monoclinic cesium iron plutonium sulfide (CsFePuS$_3$) in P2$_1$/m was studied in r2SCAN+rVV10, where its spin polarisation of the current equals 100 %.